1. beta-Ga2O3 (010) (clean surface), surface O atom (bonded to 2 Ga, and to Si of the adsorbate; 0.2 Å above the adsorbate-free surface's top heavy atom) beside reacted SiMe3Cl (split into C3H9Si (on O) and Cl (on Ga)), adsorbate coverage of 0.73 per nm²: r2SCAN ΔSCF on r2SCAN+rVV10 geometries (remark: its lab check passed, but had no case like this; the surface is metastable, as it has a lower form; other products may be lower) O 1s core ionization energy (relative to the vacuum level of the surface with no adsorbate, calibrated using one experimental peak) 537.48 eV, O 1s CLS relative to the substrate component 1.14 eV, O 1s CLS in the initial-state approximation, relative to the substrate peak 0.96 eV, core-hole screening contribution to the O 1s BE shift relative to the substrate signal 0.18 eV
2. Al(Me-amd)(CH3)2 adsorption on the Al/Ru-terminated (110) surface of RuAl, Me-amd: N,N'-dimethylacetamidinate: detailed balance with unit sticking on rev-vdW-DF2 (remark: this method missed its lab check on binding energies; some starts fell apart, so it may be short-lived) log10 of the desorption rate constant in s⁻¹ at 200 °C -0.6, log10 of the desorption rate constant in s⁻¹ at 300 °C 3.2, log10 of the desorption rate constant in s⁻¹ at 400 °C 5.8